Calculated properties

Q: What does transition-state theory on HSE06-D3(BJ)//r2SCAN+rVV10 with a CCSD(T) cluster correction give for the reaction O-As(NMe2)2* + H2O → O-As(NMe2)(OH)* + HNMe2 (co-reactant's ligand exchange; following O-H* + As(NMe2)3 → O-As(NMe2)2* + HNMe2; the grafted As is bonded to one O of the surface) on hydroxylated α-cristobalite SiO2(101) (single silanols, 4.9 OH/nm²) (simulation box cross-sectional area: 1.63 nm2) (remark: r2SCAN+rVV10 missed its lab check on barriers)?
A: The log10 of the reaction rate per free site (s⁻¹) from the gas phase at 1 Torr and 100 °C is -6.6, the log10 of the reaction rate per free site (s⁻¹) from the gas phase at 1 Torr and 200 °C is -4.8, the log10 of the reaction rate per free site (s⁻¹) from the gas phase at 1 Torr and 300 °C is -3.6, the log10 of the reaction rate per free site (s⁻¹) from the gas phase at 1 Torr and 400 °C is -2.7, the log10 k for the surface reaction of the adsorbed reactant (k in s⁻¹, 100 °C) is -5.1 and the log10 k for the surface reaction of the adsorbed reactant (k in s⁻¹, 200 °C) is -1.4.

Task: estimate the transition-state theory on HSE06-D3(BJ)//r2SCAN+rVV10 result for the reaction Ge-H* + Si2Cl6 → Ge-Si(SiCl3)Cl2* + HCl (ligand exchange on a hydrogen-ended surface; SiCl3 = trichlorosilyl) on Ge(111) terminated by one H atom per outermost Ge atom (slab model with a 1.25 nm² lateral cell) (remark: not checked against measurements).
Answer: log10 of the reaction rate per free site in s⁻¹ from the gas at 1 Torr and 100 °C -19.9, log10 of the reaction rate per free site in s⁻¹ from the gas at 1 Torr and 200 °C -15.5, log10 of the reaction rate per free site in s⁻¹ from the gas at 1 Torr and 300 °C -12.6, log10 of the reaction rate per free site in s⁻¹ from the gas at 1 Torr and 400 °C -10.6, log10 k (s⁻¹) for barrier crossing from the adsorbed state, 100 °C -14.3 and log10 k (s⁻¹) for barrier crossing from the adsorbed state, 200 °C -8.6

Q: What does transition-state theory on RPBE//r2SCAN+rVV10 give for the etch step (*N)SiF3 + CHF3(g) → *N(CHF2) + SiF4(g) (CHF3 breaking the last Si-N back bond; once the site has reacted with 2 HF) on amorphous Si3N4 surface with 4.3 F/nm² and 4.3 NH/nm² (at the Si atom initially coordinated to three F at 1.57, 1.58 and 1.58 Å and one N at 1.67 Å, breaking the 1.67 Å bond, 1.16 nm² supercell) (remark: r2SCAN+rVV10 missed its lab check on barriers; its edge-sharing tetrahedra may be unusually reactive; one patch of a glass that a learned potential made; one site of one small amorphous model; the surface is metastable, as it has a lower form)?
A: The log10 of the reaction rate per free site in s⁻¹ from the gas phase at 1 Torr and 25 °C is -52.0, the log10 of the reaction rate per free site in s⁻¹ from the gas phase at 1 Torr and 250 °C is -29.4 and the log10 of the reaction rate per free site in s⁻¹ from the gas phase at 1 Torr and 600 °C is -17.2.